Simulation summary

| compound | symmetry | theory | remark | formation energy per atom [eV/atom] |
|---|---|---|---|---|
| ordered Co$_2$Si$_{0.5}$Ge$_{0.5}$ | Pmn2$_1$, no. 31 | DFT-PBEsol | - | -0.36 |
| Fe$_3$Pt$_2$Pd | P4/mmm, no. 123 | DFT-r2SCAN | doubtful: it includes the strain energy of another functional's geometry | -0.26 |